Hf₃S₂Se₂Te₂ (C2, No. 5)
functional: PET-MAD-S 1.6+D3(BJ) (machine-learned potential)
volume per atom: 26.4 Å³/atom

LaCrCl5F (I4mm)
functional: HSE06
volume per atom: 30.3 Å³/atom

Cu₂ZnSiTe₂Se₂ (P1, No. 1)
functional: r2SCAN
volume per atom: 23.8 Å³/atom

YTeO (Cmce, No. 64)
functional: PBEsol
volume per atom: 20.2 Å³/atom